DFT results

1. TiTaNbC3 (titanium tantalum niobium carbide) in Pm: DFT-PBEsol unit cell dimension a 5.390 angstrom, lattice constant b 3.114 angstrom, cell length c 7.618 angstrom
2. Ge2 Pd12 Si3 Zr1 in P-6: DFT (r2SCAN) formation enthalpy -0.6 eV atom⁻¹